Computed values

C (carbon) [Fd-3m, cubic], sodium interstitial defect, in the q = -1 charge state by DFT-PBEsol (remark: from a small supercell, whose images affect the defect strongly) -> distance from Na to C (the 6th to 7th nearest C) 1.90 Å, stretching force constant between Na and C (the 6th to 7th nearest C) 14.7 eV/Å², distance from Na to C (the 8th to 9th nearest C) 1.93 Å, stretching force constant between Na and C (the 8th to 9th nearest C) 13.2 eV/Å²